r2SCAN+rVV10 run on amorphous Hf₀.₉₅Nb₀.₀₅Ox (remark: a learned potential made the glass) finished: electronic dielectric constant = 4.55, static dielectric constant = 20.3